First-principles data

initially bare AlN(10-10), after adsorbing 19.4 H per nm², reaction H(g) → H(surface), 0.93 nm² cell by rev-vdW-DF2//r²SCAN+rVV10 (remark: not checked against measurements; a rebuilt layer, which a real surface needn't reach) -> coverage-averaged reaction energy, 0 → this coverage -2.78 eV
monoclinic indium gallium zinc oxide InGaZnO4 (P2/m, no. 10), (Sn_{Ga} + F_{i}) complex, Ga and Zn ordered in rows, charge +1, spin 1/2, about Cs symmetry, nucleus: F with 2 Zn at 1.95 Å and 1 Sn at 2.07 Å, part of the defect, 2.29 Å from the atom with the most spin by r²SCAN on HSE06 geometries -> net spin within the atom's Voronoi cell 0.024 electrons
reaction Ni(acac)* → Ni(CH3C(O)CC(CH3)O)* + H* on Al/Ni-terminated NiAl(110), acac: acetylacetonate by harmonic transition-state theory on RPBE//rev-vdW-DF2 (remark: the barrier may be too low, as DFT didn't follow the whole path) -> log10 k_fwd (s⁻¹) at 200 °C 2.6, log10 k_fwd (s⁻¹) at 300 °C 4.5, log10 k_fwd (s⁻¹) at 400 °C 5.8, log10 of the backward rate constant in site⁻¹ s⁻¹ at 300 °C and unit coverages 9.4
c-BAs, point defect Vac_{B}, charge-state-specific ground-state geometry by DD-r²SCAN (remark: the spin is unsure; not checked against measurements) -> ε(0/−) − E_v 0.72 eV, dε(0/-1)/dP, referenced to the VBM -8 meV/GPa, pressure coefficient of the (0/-1) transition level relative to the conduction band, as depth below the CBM 1 meV/GPa
charge-compensated Ga-doped tetragonal ZrO2 (P42/nmc) with Ga on 6.25% of cation sites and vacancies on 1.56% of O sites, fully relaxed, single Zr30Ga2O63 SQS by r²SCAN+rVV10 (remark: this method missed its lab check) -> mean static dielectric constant at fixed strain 41.2, ε_min^S (static, smallest principal value) 19.2, median principal value of the static relative permittivity tensor, constant strain 48.7, ε_max^S (static, largest principal value) 55.8
oxygen-deficient ferroelectric o-phase HfO2 (Pca2_1), uncompensated, O-site vacancy fraction 1.56%, epitaxial (001) film, +2% in-plane biaxial strain, Hf32O63 supercell, single domain, 1 = long axis, 3 = direction of P with fluorite as reference by r²SCAN+rVV10 (remark: not checked against measurements) -> piezoelectric stress constant e33 -2.13 C/m2, piezoelectric stress constant e31 -2.66 C/m2, piezoelectric stress constant e32 -1.72 C/m2, piezoelectric stress constant e15 -0.51 C/m2, piezoelectric stress constant e24 0.46 C/m2
second transition state in the aqueous cleavage of the In-O bond of In(OH)2(H2O)-OSn(OH)3 (a cluster model of an oxide of In, Ga, Zn or Sn, such as IGZO or ITO) by HCl, 3 further explicit waters, etchant at 1 mol/L, its parts already together, a path on which the metal first binds the new group; at this point: In-O breaks by ωB97M-V/SMD//B3LYP-D4 -> WBI(In–O_leaving) 0.07, central In atomic charge (IAO) 1.48 e, net atomic charge of the leaving O from IAO population analysis -0.88 e
Br-covered Al(110) at a coverage of 1.1 Br atoms/nm², starting from the clean surface, removal of one surface atom as AlBr(g), 0.90 nm² supercell by rev-vdW-DF2//r²SCAN+rVV10 (remark: not checked against measurements; an upper bound) -> energy of removal at the most favourable site found, using surface ligands where any are needed 2.10 eV
bare tungsten(110), MoOCl4 adsorbed on a full inhibitor layer of butanal (bound by butanal → C4H7O* + ½ H2; 4.0 per nm²), surface cell area 1.48 nm² by optB88-vdW//r²SCAN+rVV10 (remark: not checked against measurements; it binds more strongly between the inhibitors; the adsorbed precursor is ionized, so this holds only at about one per cell) -> molecular ΔE_ads (negative for binding) -1.33 eV
orthorhombic Hf0.5Zr0.5O2(100) slab supported on non-crystalline Al2O3, model's 24 Zr atoms bonded to seven O in the orthorhombic Hf0.5Zr0.5O2 in a stack by PBEsol on HSE06 geometries (remark: atoms' shifts narrowly missed their lab check; one small model of the interface; the alloy is an ordered stand-in) -> mean initial-state Zr 3d binding-energy shift (relative to the mean line inside the orthorhombic Hf0.5Zr0.5O2) -0.05 eV, lowest initial-state Zr 3d binding-energy shift (relative to the mean line inside the orthorhombic Hf0.5Zr0.5O2) -0.55 eV, highest initial-state Zr 3d binding-energy shift (relative to the mean line inside the orthorhombic Hf0.5Zr0.5O2) 0.26 eV
gallium arsenide GaAs (F-43m, no. 216), periodically ordered alloy containing 1 Mg_Ga per 8 Ga lattice sites, charge-neutral Ga7MgAs8 cell with F-43m symmetry, under [111] uniaxial tensile stress, remaining stresses zero by RPBE -> true stress in tension at 12.9% strain 8.29 GPa, true stress in tension at 13.3% strain 8.35 GPa, true stress in tension at 13.8% strain 8.31 GPa, true stress in tension at 14.4% strain 8.16 GPa, true stress in tension at 15% strain 7.77 GPa
Si2H6 adsorbed on a bare anatase TiO2(101) slab, molecular adsorbate, areal density 0.86 nm⁻² by rev-vdW-DF2//r²SCAN+rVV10 (remark: not checked against measurements; at best metastable, as a reacted form is lower in r2SCAN+rVV10) -> E_ad (negative values indicate attraction to the surface) -0.49 eV